Computed values

Q: What does r2SCAN on HSE06 geometries give for the vacancy-silicon pair (VO–SiAl) in alpha-Al₂O₃ (charge -2, spin 1/2, about C1 symmetry, nucleus: Si with 1 O at 1.90 Å, part of the defect and with the most spin)?
A: The atomic spin population (Voronoi partitioning) is 0.596 electrons.

Q: What does DD-r2SCAN give for a vacancy of Ge next to a vacancy of O in rutile GeO2 (space group P42/mnm) (in its lowest form at each charge) (remark: the supercell may bias an open shell's anisotropy; not checked against measurements)?
A: The strain derivative of the defect formation energy, dE_f/dε, for biaxial tension in the (001) plane, q = -1, EF at the VBM is -199 meV/%, the rate of change of the formation energy with uniaxial-stress tensile strain along [100], q = -1, Fermi energy at the valence band edge, lowest value over orientations is -62 meV/% and the max. dE_f/dε over orientations (uniaxial stress ∥ [100], tensile ε > 0, q = -1, EF = E_VBM) is -42 meV/%.